When PbMn3 (P4mm, No. 99) (with the lattice vectors of Mn3Sn) is calculated with LDA, the magnetic moment per atom is 0.00 Bohr magnetons per atom.

When CoMoN2 (P63mc) is calculated with r²SCAN, the magnetic moment per atom is 0.68 Bohr magnetons per atom.

When TiFeNiAl (F-43m) (+4.5% biaxial strain in the (001) plane, other dimensions held) is calculated with PBEsol, the magnetic moment per atom is 0.18 Bohr magnetons per atom.

When HfVS3Se (P3m1, No. 156) is calculated with MGGAC, the magnetic moment per atom is 0.17 Bohr magnetons per atom.

We ran r²SCAN on Mn2Sr2OSe2F2 (I4/mmm, No. 139) and found that its magnetic moment per atom is 0.00 Bohr magnetons per atom.

When SnMnN2 (I-42d, No. 122) is calculated with HSE06 (remark: not the ground state), the magnetic moment per atom is 1.25 Bohr magnetons per atom.

When Bi2CoO6 (P-31m, No. 162) (ε = +2.4% along [0001], all other strain components zero) is calculated with PBEsol (remark: doubtful: two programs disagree under PBEsol), the magnetic moment per atom is 0.34 Bohr magnetons per atom.

We ran LDA on Heusler GaMnFe2 (remark: not the ground state) and found that its magnetic moment per atom is 0.51 Bohr magnetons per atom.

We ran AM05+SOC on MgNiO2 (I41/amd) (remark: not the ground state) and found that its magnetic moment per atom is 0.36 Bohr magnetons per atom.

We ran rVV10 on V2S3Se (Pm, No. 6) (with the lattice vectors of Mo2S3Se) and found that its magnetic moment per atom is 0.30 Bohr magnetons per atom.

We ran LDA on AlNiCrTi (F-43m, No. 216) (uniaxial strain ε = +2.4% along [001]) and found that its magnetic moment per atom is 0.65 Bohr magnetons per atom.

We ran r²SCAN+D3(BJ) on Re3TaS4Se4 (P3m1, No. 156) and found that its magnetic moment per atom is 0.11 Bohr magnetons per atom.